First-principles data

At the scalar-relativistic r2SCAN level, an isolated pair of neutral He and Mn atoms (lowest electronic state found, head-on collision, by centre-of-mass energy) (remark: not checked against measurements) shows a closest-approach distance at 1 eV of 1.784 Å, a closest-approach distance at 3 eV of 1.371 Å, a closest-approach distance at 10 eV of 1.050 Å, a closest-approach distance at 30 eV of 0.793 Å, a closest-approach distance at 100 eV of 0.540 Å and a closest-approach distance at 300 eV of 0.3653 Å.